First-principles data

According to rVV10, a neutral Pb vacancy defect (site 1 of 2) in Pb$_{4}$SnS$_{5}$ (C2/m, monoclinic) (30-atom cell) has a mean outward shift of the defect site's first shell of neighbours of 0.112 Å and a largest shift of a host atom of 0.364 Å.

At the DFT (r2SCAN) level, a neutral Al-on-Y antisite (next to 16 Al) in Y2CuAl7 (P4mm) (30-atom cell) shows a mean outward shift of the defect site's first shell of neighbours of 0.000 Å and a largest shift of a host atom of 0.128 Å.

At the DFT (r2SCAN) level, a neutral Si vacancy in NbSi (P213) (32-atom cell) shows a mean outward shift of the defect site's first shell of neighbours of -0.016 Å and a largest shift of a host atom of 0.091 Å.

According to hybrid DFT (HSE06), neutral Si on the N site (next to 2 Si) in SnGeSi$_{4}$N$_{8}$ (I$\bar{4}$, tetragonal) (28-atom cell) has a mean outward shift of the defect site's first shell of neighbours of 0.239 Å and a largest shift of a host atom of 0.453 Å.

At the DFT (r2SCAN) level, a neutral Cu-on-Si antisite in Ag2CuSiS4 (I-4) (32-atom cell) shows a mean outward shift of the defect site's first shell of neighbours of 0.068 Å and a largest shift of a host atom of 0.140 Å.

At the DFT (r2SCAN) level, neutral Fe on the Mg site in MgFeAlO$_{4}$ (Imma, orthorhombic) (28-atom cell) shows a mean outward shift of the defect site's first shell of neighbours of -0.009 Å and a largest shift of a host atom of 0.038 Å.

According to DFT (r2SCAN), a neutral Cd vacancy defect (site 1 of 4) in Cd$_{4}$Hg$_{2}$S$_{3}$Te$_{3}$ (P1, triclinic) (24-atom cell) has a mean outward shift of the defect site's first shell of neighbours of -0.271 Å and a largest shift of a host atom of 0.383 Å.

At the DFT (r2SCAN) level, a neutral Y vacancy (site 2 of 2) in Y3Cu4Si2 (C2/m) (27-atom cell) shows a mean outward shift of the defect site's first shell of neighbours of -0.064 Å and a largest shift of a host atom of 0.180 Å.

According to DFT (r2SCAN), neutral Sn on the Sc site in ScNiSn (P$\bar{6}$2m, hexagonal) (27-atom cell) has a mean outward shift of the defect site's first shell of neighbours of 0.005 Å and a largest shift of a host atom of 0.179 Å.

According to DFT (r2SCAN), a neutral F vacancy (next to 2 V) in Rb2VF4 (I4/mmm) (28-atom cell) has a mean outward shift of the defect site's first shell of neighbours of -0.080 Å and a largest shift of a host atom of 0.124 Å.

According to r2SCAN+rVV10, a neutral Pb-on-Te antisite in Pb3SnSe3Te (P4mm) (32-atom cell) has a mean outward shift of the defect site's first shell of neighbours of -0.042 Å and a largest shift of a host atom of 0.161 Å.

According to DFT (r2SCAN), neutral In on the Ga site (site 1 of 2) in InGa$_{6}$AlN$_{8}$ (P$\bar{4}$m2, tetragonal) (32-atom cell) has a mean outward shift of the defect site's first shell of neighbours of 0.155 Å and a largest shift of a host atom of 0.157 Å.

According to DFT (r2SCAN), a neutral In vacancy defect in ordered In$_{0.5}$Sc$_{0.5}$N (Pmc2$_{1}$, orthorhombic) (32-atom cell) has a mean outward shift of the defect site's first shell of neighbours of 0.182 Å and a largest shift of a host atom of 0.210 Å.

At the DFT (r2SCAN) level, a neutral Pt vacancy defect (next to 8 Cu, 1 Ge and 3 Pt) in Pt$_{4}$Cu$_{5}$Ge (P$\bar{1}$, triclinic) (30-atom cell) shows a mean outward shift of the defect site's first shell of neighbours of -0.058 Å and a largest shift of a host atom of 0.171 Å.

At the DFT (r2SCAN) level, a neutral Sc vacancy defect (next to 2 Al, 6 Mg and 6 Sc) in Mg$_{5}$Sc$_{6}$Al (Cmmm, orthorhombic) (36-atom cell) shows a mean outward shift of the defect site's first shell of neighbours of -0.041 Å and a largest shift of a host atom of 0.255 Å.

According to DFT (r2SCAN), neutral In on the Al site (site 1 of 2) in In$_{4}$GaAl$_{3}$Sb$_{8}$ (Fmm2, orthorhombic) (32-atom cell) has a mean outward shift of the defect site's first shell of neighbours of 0.115 Å and a largest shift of a host atom of 0.118 Å.